First-principles data

Task: estimate the HSEsol result for BaCrO4Sr(010) (space group P21/m) (t_film = 11.5 Å).
Answer: calculated bandgap 2.95 eV

Q: What does PBEsol give for the (100) surface of CuAl2AsSe2 (space group I-4m2) (3.9 Å film)?
A: The calculated bandgap is 0.90 eV.